polar orthorhombic hafnium(IV) oxide in Pca2_1, No. 29, F at the O position adjacent to N at the O position, charge -1, spin 1/2, on the O site with 3 Hf at a mean 2.10 Å and the O site with 4 Hf at a mean 2.18 Å, about C1 symmetry, nucleus: Hf with 7 O at 2.04 to 2.24 Å, 3.37 Å from the atom with the most spin / PBEsol on HSE06 geometries (remark: this charge is never the stable one; the electron may be partly the host's own) / site spin magnetisation (Voronoi-cell integration): 0.026 electrons
monoclinic zirconium(IV) oxide, C at the O position adjacent to Nb at the Zr position, charge -2, spin 1/2, on the O site with 4 Zr at a mean 2.21 Å, about C1 symmetry, nucleus: Zr with 7 O at 2.06 to 2.27 Å, 3.46 Å from the atom with the most spin / r²SCAN on HSE06 geometries / site spin magnetisation (Voronoi-cell integration): 0.009 electrons
zinc-blende carborundum, Mo at the Si position, 3C polytype, charge +1, spin 1/2, about D2d symmetry, nucleus: C with 4 Si at 1.87 to 1.89 Å, 4.77 Å from the atom with the most spin, mean of 8 alike / r²SCAN on HSE06 geometries / site spin magnetisation (Voronoi-cell integration): 0.003 electrons
zinc-blende GaAs in F-43m, Se on As's site next to a vacancy of Ga, charge -1, spin 1/2, about Cs symmetry, nucleus: Ga with 4 As at 2.43 to 2.47 Å, 2.43 Å from the atom with the most spin, mean of 2 alike / r²SCAN on HSE06 geometries (remark: probably depends on the cell's size) / site spin magnetisation (Voronoi-cell integration): 0.006 electrons
diamond cubic Si in Fd-3m, Au on Si's site next to interstitial Fe, charge 0, spin 3/2, about Cs symmetry, nucleus: Si with 3 Si at 2.34 to 2.39 Å, 1 Au at 2.47 Å and 1 Fe at 2.57 Å, 2.57 Å from the atom with the most spin, mean of 2 alike / HSE06 hybrid DFT / site spin magnetisation (Voronoi-cell integration): -0.029 electrons / Ns↑ − Ns↓ in the atom's PAW sphere: -0.004 electrons / spin-up minus spin-down p occupation in the atom's PAW sphere: -0.014 electrons / Nd↑ − Nd↓ in the atom's PAW sphere: 0.001 electrons
HfSiO4 in I41/amd, Y on Hf's site, charge 0, spin 1/2, about C1 symmetry, nucleus: Y with 8 O at 2.21 to 2.39 Å, part of the defect, 4.8 Å from the atom with the most spin / r²SCAN on HSE06 geometries (remark: the defect's images may have set the spin's place) / site spin magnetisation (Voronoi-cell integration): 0.002 electrons